DFT results

Q: What does RS-DDH give for BeCd3S2Se2 (space group R3m)?
A: The calculated smallest direct gap is 2.009 eV.

Task: estimate the HSE06 result for trigonal PbRuTeO6 (space group P312) (-2% (0001) biaxial strain).
Answer: largest spin moment on one atom 1.300 μB, energy relative to the unstrained cell 10.72 meV/atom and mean in-plane stress, positive in tension -6.059 GPa

Task: estimate the HSE06 result for rhombohedral Cd2Sc3InO8 (space group R-3m) (-2.4% (0001) biaxial strain).
Answer: calculated smallest direct gap 4.146 eV

Q: What does PBEsol+D3 give for orthorhombic SbN2F5 (space group Immm) (remark: doubtful: it relaxed to a cell whose proportions differ from the given one's by over 8%)?
A: The volume is 15.0 Å³ per atom.

Q: What does HSE06 give for rhombohedral In2GeO (space group R-3m) (remark: without LO-TO splitting)?
A: The highest zone-center phonon frequency is 577 cm⁻¹.

Task: estimate the TM result for hexagonal ordered Hf0.5Zr0.5B2 (space group P6/mmm).
Answer: volume 9.9 Å³ per atom

Q: What does PBEsol give for trigonal MoHgInF6 (space group P312)?
A: The net magnetic moment is 0.11 μB per atom.

Q: What does LDA give for orthorhombic LaCo2Si2 (space group Fmmm)?
A: The density of states within about 0.4 eV of the Fermi level is 0.799 states/eV per atom.

Q: What does N12 give for tetragonal EuPdGe3 (space group I4mm) (in the EuNiGe3 lattice)?
A: The calculated band gap is 0.00 eV.

Q: What does MACE-MPA-0 (machine-learned potential) give for trigonal RbLiAg2Te2 (space group P-3m1) (remark: doubtful: the cell is unstable against strain in DFT)?
A: The elastic constant C11 is 39.87 GPa, the elastic constant C12 is 41.44 GPa, the elastic constant C13 is 13.27 GPa, the elastic constant C33 is 38.96 GPa and the elastic constant C44 is 2.67 GPa.

Q: What does PBEsol give for In3GaAs3Sb (space group Pm) (-0.75% uniaxial strain along [001])?
A: The volume is 28.2 Å³ per atom.

Q: What does LDA give for Li2GeSSe2 (space group Cmc21)?
A: The volume is 21.5 Å³ per atom.

Q: What does HISS+SOC give for rhombohedral Mg2Zn3S3Se2 (space group R3m)?
A: The calculated band gap is 3.27 eV.

Q: What does PBEsol give for tetragonal Mn3FeNi2 (space group P4/mmm) (+3% (110) biaxial strain)?
A: The lowest optical phonon at the zone centre (negative if imaginary) is 126.5 cm⁻¹.

Task: estimate the SCAN+rVV10 result for trigonal NaLiZnO2 (space group P3m1).
Answer: volume 10.5 Å³ per atom

Q: What does r2SCAN give for monoclinic ordered AlP0.625Sb0.375 (space group Pm) (+0.75% (010) biaxial strain)?
A: The volume is 23.8 Å³ per atom.

Task: estimate the PBEsol result for monoclinic Pt6CdAg3 (space group Pm).
Answer: volume 15.6 Å³ per atom

Q: What does mBEEF give for trigonal CoPdNi2In (space group P3m1)?
A: The density of states within about 0.2 eV of the Fermi level is 0.738 states/eV per atom, the spin polarisation near the Fermi level is -53.49 % and the largest spin moment on one atom is 2.038 μB.

Q: What does rVV10 give for triclinic Sc2Cl2IBr3 (space group P1)?
A: The formation energy is -2.06 eV per atom.

Task: estimate the r2SCAN result for Ba3MgO4 (space group Cmmm).
Answer: mean electron effective mass 0.57 electron masses

Q: What does r2SCAN give for trigonal TlCdRhCl6 (space group P312) (-0.5% (10-10) biaxial strain)?
A: The energy relative to the unstrained cell is 0.135 meV/atom and the mean in-plane stress, positive in tension is -0.149 GPa.

Q: What does PBEsol give for tetragonal PdNiGe (space group P4/nmm) (-1.5% (110) biaxial strain)?
A: The lowest optical phonon at the zone centre (negative if imaginary) is 97.35 cm⁻¹.

Task: estimate the PBEsol result for tetragonal TaZn (space group P4/mmm).
Answer: volume 15.5 Å³ per atom

Task: estimate the HSE06 result for triclinic Ag2Al2Se2TeS (space group P1) (at 6 gigapascals).
Answer: calculated band gap 2.40 eV